Calculated properties

r²SCAN run on Pt (No. 225), N interstitial migration, at the highest-energy saddle point for 3D diffusion, N coordinated by 4 Pt (remark: run without spin, though r2SCAN would give the crystal moments) finished: lower local-mode energy ħω_⊥ of nitrogen transverse to the path (frozen host) = 76 meV, ħω of N (stiffer of two modes perpendicular to the path, fixed host) = 94 meV